Crystal  Symmetry  Theory  Result
Rb3Ge4  Immm  r2SCAN  formation energy -0.18 eV per atom
orthorhombic Cu₂SiTeSe₂  Imm2, no. 44  r2SCAN  magnetic moment 0.00 μB per atom